DFT results

Compound, Case, Method, Remark, NQCC C_Q for ¹⁷O [MHz]
amorphous InGaZnO4, "O atom (bonded to 1 In and 2 Zn; 3.43 Å from the defect) at interstitial H (charge +1; as a hydroxyl; nearest metals In at 2.5 Å, Ga at 2.5 Å, Zn at 2.5 Å, In at 2.5 Å and In at 3.0 Å)", LAK on r²SCAN geometries, such values missed their lab check; a learned potential made the glass, 4.39